Simulation summary

formula, system, functional, d(COM–sheet mid-plane) [Å], COM-to-defect-center distance projected onto the sheet plane [Å], acute angle between the molecule's axis and the sheet's normal [degrees], net Bader charge on the molecule [e], shortest distance from the molecule's N to the sheet's N [Å], N-N bond length in the molecule [Å]
"free-standing graphene sheet with a six-atom vacancy (one ring), N substituted at its 6 edge sites and one N₂ molecule on top", in its physisorption well on the way in, r2SCAN+rVV10, 2.25, 0.03, 89, -0.01, 3.23, 1.099